CaP2Zn2 (P-3m1, no. 164); HSEsol; formation energy: -0.8 eV per atom